With optB86b-vdW, we obtain for CrZrTi3N5 (space group No. 8) (remark: doubtful: it includes the strain energy of another functional's geometry) a ΔH_mix relative to Ti3Cr2N5 (C2/m) and Ti3Zr2N5 (C2/m) of 25.19 meV/atom.